[r2SCAN+rVV10] bare molybdenum(110), reaction [C4H4N]* + MoO2Cl2 → Cl* + [C4H4N]MoO2Cl* at a full inhibitor layer of pyrrole (bound by pyrrole → C4H4N* + ½ H2; 4.6 per nm²), 1.54 nm² periodic slab model (remark: not checked against measurements; from a constrained structure, not a true saddle): TS energy relative to separated reactants = -0.01 eV
[optB88-vdW//r2SCAN+rVV10] amorphous Al2O3 with 7.2 OH/nm², reaction [C2H3O2]* + Hf(NMe2)4 → NMe2* + [C2H3O2]Hf(NMe2)3* (Hf(NMe2)4 = tetrakis(dimethylamido)hafnium) at a full inhibitor layer of acetic acid (bound by AcOH + OH* → C2H3O2* + H2O; 5.4 per nm²), less one molecule per cell,, 1.11 nm² periodic slab model (remark: not checked against measurements; one patch of a glass that a learned potential made; the reference layer relaxed to a lower form; the slab has a lower form): TS energy relative to separated reactants = 0.45 eV, activation energy E_a referenced to the adsorbed state = 1.66 eV
[rev-vdW-DF2//r2SCAN+rVV10] bare W(110), reaction [C2H5O]* + HfI4 → I* + [C2H5O]HfI3 at a full inhibitor layer of ethanol (bound by EtOH → C2H5O* + ½ H2; 6.7 per nm²), less one molecule per cell,, 1.48 nm² cell (remark: not checked against measurements; a lower path may exist; from a constrained structure, not a true saddle; the reference layer relaxed to a lower form; the top may be a constrained point on the way into the layer): TS energy relative to separated reactants = 1.46 eV
[rev-vdW-DF2//r2SCAN+rVV10] AlN(0001), with NH2 on three in four of the top Al atoms and NH3 on the rest, carrying the product of N-H* + Mo(NtBu)2(NMe2)2 → N-Mo(NtBu)2(NMe2)* + HNMe2, reaction Mo(NtBu)2(NMe2)* + H2 → MoH(NtBu)2* + HNMe2, 1.00 nm² periodic slab model (remark: not checked against measurements; the polar slab has an unscreened field; the precursor's own reaction is doubtful; the reference surface relaxed to a lower form): TS energy relative to separated reactants = 1.63 eV, reaction energy with the products still adsorbed, referenced to the separated reactants = 0.35 eV, ΔE, separated reactants → separated products = 0.75 eV, desorption energy E_des of the gas-phase product = 0.40 eV
[HSE06-D3(BJ)//r2SCAN+rVV10] amorphous HfO2 with 6.7 OH per nm², reaction [C4H10O3P]H* + Hf(NMe2)4 → [C4H10O3P]Hf(NMe2)3* + HNMe2 (Hf(NMe2)4 = tetrakis(dimethylamido)hafnium) at a full inhibitor layer of butylphosphonic acid (bound by BuPO3H2 + OH* → PC4H10O3* + H2O; 3.3 per nm²), 1.19 nm² cell (remark: not checked against measurements; from a constrained structure, not a true saddle; one patch of a glass that a learned potential made; the top may be a constrained point on the way into the layer): TS energy relative to separated reactants = -0.46 eV
[r2SCAN+rVV10] native cobalt oxide, modelled as wurtzite CoO(0001) with 5.7 bridging OH/nm², reaction [C2H3O2]* + HfCl4 → Cl* + [C2H3O2]HfCl3* at a full inhibitor layer of acetic acid (bound by AcOH + OH* → C2H3O2* + H2O; 5.7 per nm²), 1.40 nm² periodic slab model (remark: not checked against measurements; a higher saddle may lie on the way; an unconfirmed saddle): TS energy relative to separated reactants = -0.40 eV, activation energy E_a referenced to the adsorbed state = 0.13 eV
[optB88-vdW//r2SCAN+rVV10] non-crystalline Si3N4 with 4.3 surface NH2 and 4.3 surface NH per square nanometer, reaction [C5H7O2]* + Ru(EtCp)2 → EtCp* + [C5H7O2]Ru(EtCp) (Ru(EtCp)2 = bis(ethylcyclopentadienyl)ruthenium) at a full inhibitor layer of acetylacetone (enol) (bound by Hacac + NH2* → C5H7O2* + NH3; 3.4 per nm²), less one molecule per cell,, 1.16 nm² periodic slab model (remark: not checked against measurements; from a constrained structure, not a true saddle; its edge-sharing tetrahedra may be unusually reactive; one patch of a glass that a learned potential made; the slab has a lower form): TS energy relative to separated reactants = 5.36 eV, activation energy E_a referenced to the adsorbed state = 6.45 eV
[rev-vdW-DF2//r2SCAN+rVV10] clean TiSi2(001) with the C54 structure, reaction HfCl4 → HfCl3* + Cl* at a full inhibitor layer of butanal (bound by butanal → C4H7O* + H*; 3.8 per nm²), less one molecule per cell,, 1.57 nm² periodic slab model (remark: not checked against measurements; other bonds change too; the inhibitors move aside, over an unknown barrier; the slab has a lower form): TS energy relative to separated reactants = -1.96 eV, increase in TS energy caused by the inhibitor, relative to the uninhibited surface, each at its best site = 1.26 eV, reaction energy with the products still adsorbed, referenced to the separated reactants = -1.99 eV
[r2SCAN+rVV10] clean (100) surface of TiN, reaction RuCp2 → C10H9Ru* + H* (by C-H scission, with the H going to the surface's N; RuCp2 = bis(cyclopentadienyl)ruthenium) at a full inhibitor layer of acetic acid (bound by AcOH → C2H3O2* + ½ H2; 5.6 per nm²), less one molecule per cell,, 1.78 nm² periodic slab model (remark: not checked against measurements): TS energy relative to separated reactants = 0.73 eV, activation energy E_a referenced to the adsorbed state = 1.85 eV, increase in TS energy caused by the inhibitor, relative to the uninhibited surface, each at its best site = 0.49 eV, reaction energy with the products still adsorbed, referenced to the separated reactants = 0.51 eV
[optB88-vdW//r2SCAN+rVV10] native copper oxide modeled as Cu2O(100) with 5.6 bridging OH nm⁻², reaction HfI4 → HfI3* + I* (with one of the surface's OH pulled off it and onto the Hf in the product's settled form), 1.43 nm² periodic slab model (remark: r2SCAN+rVV10 missed its lab check on barriers; a lower path may exist; the saddle covers only part of the step): TS energy relative to separated reactants = -1.30 eV
[PBE0-D3(BJ) on r2SCAN+rVV10 geometries] amorphous HfAl2O5, reaction Al-O + H2O → Al-OH + H-O of one molecule with one Al-O bond, mean over 2 typical bonds (remark: barely checked against measurements; a learned potential made the glass; probably about 0.2 eV too low, to judge by coupled cluster on molecules; the search is unsure in glasses with a metal; many such bonds gave no path; the molecule may have easier ways to react; at some sites the attacked bond doesn't fully break; at some sites a higher saddle may lie on the way; at some sites it includes a lasting rearrangement of the glass): transition state energy E_TS (referenced to the free gas and pristine glass) = 1.40 eV
[rev-vdW-DF2 on r2SCAN+rVV10 geometries] SiO2 (amorphous), reaction Si-O + HBr → Si-Br + H-O of one molecule with one Si-O bond, attack on Si bonded to 4 O, cleaving one typical 1.6 Å bond to O that bridges 2 Si at 165° (remark: barely checked against measurements; a learned potential made the glass; probably about 0.2 eV too low, to judge by coupled cluster on molecules; the attacked bond doesn't fully break): transition state energy E_TS (referenced to the free gas and pristine glass) = 1.80 eV, reaction barrier measured from the molecule's most stable state beside the bond = 2.21 eV